Computed values

[SCAN] cubic GaY2Ag (#225), on the lattice of MgY2Ag: theoretical band gap = 0.00 eV
[GGA-PBEsol] monoclinic Be2Sn2P3As (#5), +2.4% biaxial strain in the (001) plane: energy difference ΔE with respect to the unstrained lattice = 10.32 meV per atom, average in-plane normal stress (+ tensile, − compressive) = 3.336 GPa
[r2SCAN-L] Al4NAs3 (Amm2), +3% biaxial strain in the (010) plane, other dimensions held: theoretical band gap = 0.00 eV
[DD-PBE0] rhombohedral Li3MoO3F3 (#146), -2% biaxial strain in the (0001) plane: theoretical band gap = 7.29 eV
[HSE06+BSE] cubic diamond (C): index of refraction n at a wavelength of 589 nm accounting for electron-hole attraction = 2.521 [measured: refractive index = 2.42 (diamond, at 514.5 nm)]
[MS-B86bl] Sr2GeO4 (P21/m): average volume per atom = 16.5 Å^3/atom
[r2SCAN meta-GGA] tetragonal ZrPdAg (#129): a = 3.403 Å, unit-cell parameter c = 9.451 Å, crystallographic density D_x = 9.271 g/cm³, mean nearest-neighbour (NN) spacing = 2.785 Å
[GGA-PBEsol] rhombohedral RbCu4P3 (#166): bulk elastic modulus = 70 GPa
[r2SCAN meta-GGA] double perovskite Ba2ScTaO6 (#225) (remark: without LO-TO splitting): highest optical phonon frequency at Γ = 813 1/cm
[optB88-vdW] rhombohedral LaPd2In (#166): ΔH_f = -0.78 eV atom⁻¹
[r2SCAN meta-GGA] cubic MoNi2 (#227): average DOS within approximately ±0.2 eV of the Fermi level = 1.142 states/eV per atom
[r2SCAN meta-GGA] monoclinic RbCsAgAu3P2 (#8): average volume per atom = 32.8 Å^3/atom
[r2SCAN meta-GGA] Zr2Cu4ZnAl (P-3m1), on the lattice of Zr2Ni4ZnAl: electrical resistivity at 300 K = 31.9 micro-ohm cm
[MS2] tetragonal MnRu3Sn8 (#89): magnetic moment = 0.33 μ_B/atom
[r2SCAN0+SOC] rhombohedral Al7PAs4Sb2 (#160), on the lattice of Ga7PAs4Sb2: theoretical minimum direct band gap = 2.195 eV
[GGA-PBEsol] triclinic Sn4RuP4 (#1): polycrystalline transverse sound velocity = 2.961 km/s, Debye temperature from elastic wave velocities = 351.2 K
[HSE06 hybrid DFT] cubic VPtGa (#216), on the lattice of TaPtGa: theoretical band gap = 1.20 eV
[HSE06 hybrid DFT] Ga2PSb (R3m), -1.2% biaxial strain in the (0001) plane: theoretical minimum direct band gap = 0.319 eV, energy difference ΔE with respect to the unstrained lattice = 3.382 meV per atom, average in-plane normal stress (+ tensile, − compressive) = -1.879 GPa
[HSE06 hybrid DFT] tetragonal IrIn6 (#123), at 4 GPa (remark: doubtful): average DOS within approximately ±0.2 eV of the Fermi level = 0.414 states/eV per atom
[GGA-PBEsol] rhombohedral BaMgF2 (#166): stiffness matrix element C33 = 65.91 GPa, stiffness matrix element C44 = 20.50 GPa, Hill-averaged Poisson ratio = 0.330, polycrystalline P-wave velocity = 4.316 km/s, polycrystalline transverse sound velocity = 2.175 km/s, Debye temperature from elastic wave velocities = 254.2 K
[HSE06 hybrid DFT] trigonal Sn2SiC (#156): average volume per atom = 21.2 Å^3/atom
[HSE06 hybrid DFT] monoclinic Ta2NbGeSi5 (#5): theoretical band gap = 0.00 eV
[MACE-MPA-0 (machine-learned potential)] In2NBi (P4/nmm): average volume per atom = 22.6 Å^3/atom
[TASK] monoclinic In3AlSbP3 (#6): directionally averaged hole effective mass (harmonic mean) = 0.243 m_e
[HSE06 hybrid DFT] rhombohedral SrCaZrPbO6 (#146): theoretical band gap = 3.89 eV
[HSE06 hybrid DFT] rhombohedral AgRhSe2 (#166): average volume per atom = 19.5 Å^3/atom
[HSE06 hybrid DFT] rhombohedral Mg2Zn3S3Te2 (#160): theoretical band gap = 1.24 eV
[TPSSh] Li3SbSe4 (I-42m): theoretical band gap = 2.27 eV
[GGA-PBEsol] cubic LaCd2 (#227): average volume per atom = 24.9 Å^3/atom
[HSE06 hybrid DFT] tetragonal CdGeBi2 (#122): average volume per atom = 34.8 Å^3/atom
[RPA@r2SCAN] rhombohedral ZnScAsSe (#160): ΔH_f = -0.89 eV atom⁻¹
[rMS-RPBEl] rhombohedral Re4S4Te3Se (#160): average volume per atom = 21.0 Å^3/atom